Computed values

With TM, we obtain for Al_Ge (site 5 of 6) in ordered Sn0.3125Ge0.375Si0.3125 in P1 (1/12 substitution) (remark: doubtful: it includes the strain energy of another functional's geometry) a substitution energy of 0.2 eV.
Calculations on Au_Pt (site 1 of 3) in Al3 La2 Pt4 Si1 in P-4m2 (1/16 substitution) with WC (remark: doubtful: it includes the strain energy of another functional's geometry) yield a substitution energy of 0.8 eV.
Calculations on As_Sb in Hf3 Sb1 in P1 (1/8 substitution) with PET-OMat-S (machine-learned potential) yield a substitution energy of -0.9 eV.
With PET-OMat-S (machine-learned potential), we obtain for Ga_Ge (site 7 of 9) in ordered Sn0.25Ge0.5625Si0.1875 in P1 (1/18 substitution) a substitution energy of 0.1 eV.
With MACE-MPA-0 (machine-learned potential), we obtain for Bi_Mo in Mo2 Se8 Ta1 W1 in P-6m2 (1/6 substitution) (remark: doubtful: it includes the strain energy of another functional's geometry) a substitution energy of 4.4 eV.
Calculations on Ru_Pb in tetragonal PbTiO3 (1/8 substitution) with PET-OMat-S (machine-learned potential) (remark: doubtful: it relaxed to a cell whose proportions differ from the given one's by over 8%) yield a substitution energy of 3.2 eV.
Calculations on Bi_Se in ordered PdSe0.5S1.5 in P21 (1/4 substitution) with HSE06 hybrid DFT (remark: doubtful: it includes the strain energy of another functional's geometry) yield a substitution energy of 1.4 eV.
With GGA-PBEsol, we obtain for Cu_Pd in Ge3 Pd1 Sr1 in I4mm (1/5 substitution) a substitution energy of 1.1 eV.